| compound | space group | case | theory | remark | result |
|---|---|---|---|---|---|
| dissociation of adsorbed Ni(CH2CHCH2)2 into adsorbed Ni(CH2CHCH2) and CH2CHCH2 on the Ni/Si-terminated NiSi(111) surface bearing 5.2 I atoms per nm² | - | lateral cell area: 1.16 nm² | harmonic transition-state theory on RPBE//rev-vdW-DF2 | the layer rearranges into a higher form than its reference, and a lower one may exist; the saddle has no imaginary mode on a rigid slab; the surface itself rearranges; may be too fast, as any rise to the separated fragments isn't counted; the reactant is unbound in this method, so this means little | log10 k_f(200 °C) in s⁻¹ 13.0; log10 k_f(300 °C) in s⁻¹ 13.1; log10 k_f(400 °C) in s⁻¹ 13.1 |
| clean Ge(100)-p(2×2) with buckled dimers | - | C atom (in CO; bonded to O, and to Ge of the surface) of reacted W(CO)6 (split into C5O5W (on Ge) and CO (on Ge)), coverage = 0.78/nm2 | HSE06 ΔSCF on r²SCAN+rVV10 geometries | its lab check passed, but had no case like this; other products may be lower; less sure, as electrons probably drifted into a level that the hole pulls down | C 1s binding energy (referenced to the vacuum level of the adsorbate-free surface, calibrated to one measured line) 291.94 eV |
| clean (110) surface of molybdenum | - | band of the antisymmetric Mo-N stretch of NH2 bonded to two Mo (2 modes per cell) at the reacting site after the step N2H4 → NH2* + NH2* (N2H4 dissociates at its N-N bond), A_cell = 1.1 nm² | rev-vdW-DF2 | the product may have lower forms | mean bond distance of the stretching bonds 2.179 angstrom |
| amorphous phase of In-Ga-Zn-O with 1:3:2 cation stoichiometry | - | O atom (neighbours Ga at 1.80 Å (which has 5 O), Zn at 2.00 Å (5 O), In at 2.12 Å (5 O); 3.04 Å from the defect) at an O vacancy (charge +2; the missing O was bonded to 2 Ga and 1 Zn; nearest metals Ga at 1.9 Å, Zn at 2.1 Å, Ga at 2.6 Å, Ga at 3.2 Å and Zn at 3.3 Å), 1 eV broadening applied, energy calibrant: measured ZnO peak | LAK with a full core hole on r²SCAN geometries | such values missed their lab check; a learned potential made the glass | X-ray absorption onset E_onset at the O K edge (0.25 Mb criterion) 531.45 eV; center of mass of the O K-edge XAS spectrum between 528 and 548 eV 538.34 eV; E_peak (O K-edge XAS, peak 1 of 2) 535.1 eV; energy of the 2nd of 2 maxima in the oxygen K-edge X-ray absorption spectrum 539.3 eV |
| product complex of the gas-phase ligand exchange Ti(CH3CH(CH3)O)4 + SiH2Cl2 → Ti(CH3CH(CH3)O)3Cl + SiH2ClOCH(CH3)2 | - | singlet state | ωB97X-D3(BJ) | - | distance between the Si and O atoms that become bonded in the reaction 1.71 angstrom; Si-O Mayer bond order (bond formed by the reaction) 0.86 |
| polar orthorhombic (Pca21) HfO2 with Sc on 6.25% of the cation sites and P on 6.25% of the cation sites | - | stress-free, one quasi-random Hf28Sc2P2O64 cell, single domain, axis 1 the long one and 3 along the polarization as counted from fluorite | DFT (r2SCAN) | not checked against measurements | stiffness coefficient C44 74 GPa; stiffness coefficient C55 41 GPa; stiffness coefficient C66 86 GPa |
| α-cristobalite SiO2(101) slab with 4.9 single Si–OH groups per square nanometer of surface | - | reaction Zr-O-H* + SiH3(NiPr2) → Zr-O-SiH3* + HNiPr2 (next cycle's ligand exchange; following O-H* + ZrCl4 → O-ZrCl3* + HCl and then O-ZrCl3* + H2O → O-ZrCl2(OH)* + HCl and then O-ZrCl2(OH)* + H2O → O-ZrCl(OH)2* + HCl and then O-ZrCl(OH)2* + H2O → O-Zr(OH)3* + HCl; the grafted Zr is bonded to one O and one OH of the surface), lateral cell size 1.63 nm² | HSE06-D3(BJ)//r²SCAN+rVV10 with a ωB97M-V cluster correction | r2SCAN+rVV10 missed its lab check on barriers; a higher saddle may lie on the way | energy barrier from an intermediate 0.43 eV; energy of the transition state with respect to the infinitely separated reactants -0.80 eV |
| AlSb:Be (F-43m, N_Be = 2.7×10²⁰ cm⁻³, 1.56% of Al sites) | - | ordered neutral dopants, r2SCAN+rVV10 lattice parameters of the pristine host, spin-orbit coupling neglected | DFT (r2SCAN) | the same calculation in HSE06 missed its lab check | hole conductivity effective mass 0.404 m_0; plasma energy E_p without background dielectric screening 0.956 eV |
| underdense amorphous InGaZnO4 of density 5.24 g/cm³ | - | O atom (bonded to 1 In, 1 Ga and 1 Zn; 2.77 Å from the defect) at interstitial H (charge +1; as a hydroxyl; nearest metals Zn at 2.5 Å, Zn at 2.6 Å, Ga at 3.3 Å, Zn at 3.4 Å and In at 3.4 Å) | LAK on r²SCAN geometries | such values missed their lab check; a learned potential made the glass; includes a lasting rearrangement of the glass | ¹⁷O quadrupolar coupling constant C_Q 5.10 MHz |
| monolayer MoS2 | - | one impact of a neutral 25 eV F atom, normal-incidence trajectory aimed 0.1 Å off the highest Mo, 1.77 Å from one top-layer S and 1.80 Å from another, slab at 0 K, depths from the highest host atom, positive downward | r²SCAN molecular dynamics | one trajectory, not a mean | ΔE_pot(t = 25.1 fs) 12.05 eV; ΔE_pot(t = 32.8 fs) 4.06 eV; ΔE_pot(t = 39.5 fs) 6.99 eV; ΔE_pot(t = 46.4 fs) 8.67 eV; ΔE_pot(t = 60.6 fs) 10.58 eV; ΔE_pot(t = 68 fs) 11.98 eV |
| rearranged, initially bare monoclinic ZrO2(001) surface in which 8.4 O atoms per nm² have each been replaced by 2 F | - | A = 1.07 nm² per surface cell | r²SCAN+rVV10 | a rebuilt layer, which a real surface needn't reach | valence band maximum of the slab's upper half relative to vacuum -9.61 eV; lowest unoccupied state in the upper half of the slab, referenced to the vacuum level -4.92 eV |
| substitutional Ga on an Si site near the amorphous SiO2/amorphous InGaZnO4 interface | - | 0.1 Å from interface 1 in a-SiO2, coordinated by 4 O | hybrid DFT (HSE06) | one site in one model; this method missed its lab check | 17O isotropic hyperfine interaction at the main spin-bearing atom, charge state 0 -26.1 MHz |
| HfSiO4 | I41/amd | Re incorporated on the Hf sublattice | r²SCAN with HSE06 band edges | such peaks were too low in GaN | photoluminescence peak energy for radiative recombination of a conduction-band electron with the defect in charge state +1 2.45 eV |
| MnCl2 (bulk) | R-3m | etch reaction MnCl2(s) + H2(g) → MnHCl(g) + HCl(g) | ωB97M-V//r²SCAN+rVV10 | only r2SCAN+rVV10 has a lab check's verdict | overall energy of reaction per atom etched 4.10 eV |
| hydroxylated monoclinic HfO2(-111) with 2.3 terminal OH, 2.3 bridging OH and 2.3 H2O per nm² | - | reaction O-H* + MgCp2 → O-Mg(C5H5)* + CpH (first ligand exchange), lateral cell area of 1.31 nm² | ωB97M-V//r²SCAN+rVV10 | r2SCAN+rVV10 missed its lab check on barriers; a higher saddle may lie on the way | TS energy vs. separated reactants -0.81 eV; activation energy of the reverse reaction starting from the adsorbed products 1.05 eV |
| vacant Al site near the boundary between Al2O3 and Al0.25Ga0.75N(0001) | - | 0.8 Å into Al0.25Ga0.75N from interface 1, Ga-polarity (0001) face of Al0.25Ga0.75N touching Al2O3, 3 bonds to N and 1 to O | HISS | one site in one model; the defect moves or rebonds away from this site; includes a wider rearrangement of the stack; not converged with the cell's size; the same calculation in HSE06 missed its lab check | E(+4/+3) − E_V, with E_V of Al0.25Ga0.75N 0.84 eV; E(+3/+2) − E_V, with E_V of Al0.25Ga0.75N 1.64 eV |
| a-InZnO (In:Zn = 5:1) | - | In atom (bonded to 6 O; 2.97 Å from the defect) at interstitial H (charge +1; as a hydroxyl; nearest metals Zn at 2.4 Å, In at 2.6 Å, In at 2.7 Å, In at 2.8 Å and Zn at 2.8 Å) | DFT (r2SCAN) | such values missed their lab check, which had only other elements; a learned potential made the glass; the sign means little, as η is near 1 | quadrupole coupling constant C_Q of ¹¹⁵In 112 MHz; EFG asymmetry parameter η 0.95 |
| rhombohedral LaAlO3 | R-3c | Sc incorporated on the Al sublattice, charge 0, atom: Al with 6 O at 1.84 to 1.92 Å, 3.8 Å from the defect | r²SCAN ΔSCF | such values missed their lab check, which had only other elements | ΔE_B(Al 2p) relative to the perfect crystal -0.15 eV; initial-state term of ΔE_B(Al 2p) (defective minus perfect crystal) -0.14 eV; final-state contribution to the Al 2p core-level shift relative to the perfect crystal -0.01 eV |
| gaseous Pt(C8H8F6NO2)2 (C8H8F6NO2 has SMILES COCCN=C(C=C([O-])C(F)(F)F)C(F)(F)F) | - | from the crystal with space group P-1, 2 formula units per primitive cell, hypothetical packing copied from the Pd analogue, an ordered model of a disordered crystal | rev-vdW-DF2 | - | lowest harmonic wavenumber 14 cm-1 |
| hafnium zirconium oxide HfZrO4 | Pc | vacancy on the O sublattice complexed with the H interstitial, O site, 1 Hf + 2 Zr neighbours at a mean 2.11 Å, net moment 0 μB at charge +1 and 1 μB at charge 0 | DD-r²SCAN | one charge is never the lowest (negative U) | transition level ε(1+/0) measured from the VBM 5.37 eV; transition level ε(1+/0) measured down from the CBM 0.96 eV |
| zincblende GaAs | F-43m | B incorporated on the Ga sublattice complexed with Mg incorporated on the Ga sublattice, charge -1, atom: B with 4 As at 2.13 to 2.18 Å, part of the defect | DFT (r2SCAN) | - | QTAIM atomic charge of B in the ground state 0.25 e |
| nickel silicide NiSi2 | Fm-3m | Cd incorporated on the Ni sublattice | DFT (r2SCAN) | not checked against measurements | Cd impurity formation energy, referenced to bulk Cd and bulk Ni 5.41 eV |
| Ti3SiC2 | P63/mmc | Mg_i migration | optB86b-vdW on r²SCAN geometries | not checked against measurements; a lower, disordered structure isn't counted | activation energy for migration within the (001) plane 0.10 eV; solution energy at the highest saddle point, relative to bulk Mg 2.77 eV |
| rutile SnO2 | P42/mnm | Cd on Sn's site, net spin 3 μB at charge +1 and 2 μB at charge 0, in a metastable form at charge 0 | HISS | - | total mass-weighted distortion ΔQ (+1/0) 1.28 amu^½ Å; maximum atomic displacement between charge states +1 and 0 0.08 angstrom |
| tantalum nitride TaN | P-62m | In_i migration | optB86b-vdW on r²SCAN geometries | not checked against measurements; may not be converged with the cell's size | solution energy at the highest saddle point, relative to bulk In 14.15 eV |
| reaction ZrCpCl2* + Al(CH3)2Cl2* → Zr(CH3)CpCl2* + Al(CH3)Cl2* on Al-terminated D023-ZrAl3(110) | - | - | harmonic transition-state theory on rev-vdW-DF2 | this method missed its lab check on barriers | log10 k_fwd (s⁻¹ per site, unit coverages) at 200 °C -5.7; log10 k_fwd (s⁻¹ per site, unit coverages) at 300 °C -2.6; log10 k_fwd (s⁻¹ per site, unit coverages) at 400 °C -0.4; common logarithm of the rate constant of the back reaction in s⁻¹ per site, at 300 °C and unit coverages -1.1 |
| the reaction Sc(acac)2* → Sc(CH3C(O)CHC(CH2)O)(acac)* + H* on Sc/Si-terminated ScSi(010) (axes c < a < b) | - | acac: acetylacetonate | harmonic transition-state theory on rev-vdW-DF2 | this method missed its lab check on barriers | log10 k_f(200 °C) in s⁻¹ 5.7; log10 k_f(300 °C) in s⁻¹ 7.0; log10 k_f(400 °C) in s⁻¹ 7.9; common logarithm of the rate constant of the back reaction in s⁻¹ per site, at 300 °C and unit coverages 2.6 |
| C on O's site near the interface of amorphous HfO2 on amorphous InGaZn4O7 | - | 6.2 Å into the amorphous InGaZn4O7 from interface 1 | hybrid DFT (HSE06) | one site in one model; shallow levels aren't counted; includes a wider rearrangement of the stack | stable charge state across the a-InGaZn4O7 band gap 6 e |
| (0001) surface of β-Si3N4 bearing 6.0 NH2 and 6.0 NH per square nanometer | - | band of the rock of CH3 bonded to C (mixed with the twist of CH2 bonded to C and Si; one mode per cell) at the reacting site after the step N-H* + Si(nPr)(OMe)3 → N-Si(nPr)(OMe)2* + MeOH, A_cell = 1.5 nm² | DFT (PBEsol) | not checked against measurements; the product may have lower forms | I_IR per cell (E ⊥ surface) 2.1 km/mol |
| free pair of neutral hafnium and thallium atoms | - | lowest electronic state found, head-on collision, vs. center-of-mass energy | scalar-relativistic CCSD(T) | not checked against measurements; lacks spin-orbit coupling, which matters here | r_min at 1 eV 2.220 angstrom; r_min at 3 eV 2.082 angstrom; r_min at 10 eV 1.846 angstrom; r_min at 100 eV 1.274 angstrom |
| bixbyite In2O3 | Ia-3 | Zr on In's site next to interstitial O, charge 0, spin 1/2, on the In site with 6 O at a mean 2.19 Å, about C1 symmetry, nucleus: In with 6 O at 2.13 to 2.27 Å, 3.11 Å from the atom with the most spin | hybrid DFT (HSE06) | this charge is never the stable one | indium-115 quadrupole coupling constant eQV_zz/h 168 MHz; EFG asymmetry parameter η 0.08; local spin population from Voronoi analysis -0.003 electrons; site-projected net spin of s character (PAW sphere) -0.002 electrons; PAW-sphere p spin population of the atom -0.002 electrons |
| (0001) surface of α-Al2O3, hydroxylated with 15.3 bridging OH per nm² | - | reaction O-H* + Nb(OEt)5 → O-Nb(OEt)4* + EtOH (first ligand exchange), lateral cell size 1.37 nm² | HSE06-D3(BJ)//r²SCAN+rVV10 | r2SCAN+rVV10 missed its lab check on barriers | ΔE‡ relative to the adsorbed reactants 0.57 eV; energy of the transition state with respect to the infinitely separated reactants -1.51 eV; E_a,rev (from adsorbed products) 0.59 eV |